First-principles data

PBE predicts that Zr$_{2}$As$_{3}$PS$_{12}$ (Pm, #6) ([001], [010] shear strain component = +2.25%) has an electron effective mass of 0.85 electron masses. r2SCAN predicts that Hf2SnGeO8 (Cm) has an electron effective mass of 0.47 electron masses. r2SCAN gives ScInO$_{3}$ (R$\bar{3}$c, #167) an electron effective mass of 0.36 electron masses. r2SCAN gives 2H delafossite AgInO$_{2}$ (biaxially strained by -1% in the (0001) plane) (remark: doubtful: the differences between the cells may be largely numerical noise or rounding) an electron effective mass of 0.30 electron masses. revPBE+D3(BJ) gives Mg$_{5}$ZnO$_{6}$ (C2/m, #12) (biaxially strained by -0.75% in the (010) plane) an electron effective mass of 0.33 electron masses. PBE predicts that ordered CdS$_{0.25}$Se$_{0.5}$Te$_{0.25}$ (Cm, #8) (uniaxial strain ∥ [010]: -1%) has an electron effective mass of 0.06 electron masses. PBEsol predicts that rock-salt LiCl (Fm-3m) (+2.4% biaxial strain in the (110) plane) has an electron effective mass of 0.46 electron masses. r2SCAN predicts that BaSnZr$_{2}$O$_{6}$ (Pmm2, #25) (biaxially strained by -1.2% in the (010) plane) has an electron effective mass of 0.79 electron masses.